Calculated properties

compound & symmetry & system & method & electron work function [eV] \\
\hline
NbS2 & P63/mmc & sheet, 1 layer & LDA+SOC & 6.3 \\